Calculated properties

DFT-PBEsol gives BaCa2ZnO4 (space group Cmmm) a reciprocal of the direction-averaged inverse hole effective mass of 0.840 m_e, a Voigt–Reuss–Hill shear modulus of 30.49 GPa, a Hill Young's modulus EH of 82.98 GPa, an ω_max(Γ) of the simulation cell of 481.4 1/cm, a Poisson's ratio (Voigt–Reuss–Hill average) of 0.361 and a polycrystalline longitudinal sound velocity of 5.237 km/s.
GFN1-xTB (tight binding) predicts that ZrPtSSe3 (space group Pm) (remark: doubtful: it relaxed to a cell whose proportions differ from the given one's by over 8%) has a reciprocal of the direction-averaged inverse hole effective mass of 0.699 m_e, a Voigt–Reuss–Hill shear modulus of 19.81 GPa, a Hill Young's modulus EH of 52.78 GPa and a Poisson's ratio (Voigt–Reuss–Hill average) of 0.332.
DFT-PBEsol gives K2Cu2SSe (space group Amm2) (remark: doubtful) a reciprocal of the direction-averaged inverse hole effective mass of 0.519 m_e.
DFT-r2SCAN gives ScInAl2N4 (space group R3m) a reciprocal of the direction-averaged inverse hole effective mass of 0.699 m_e.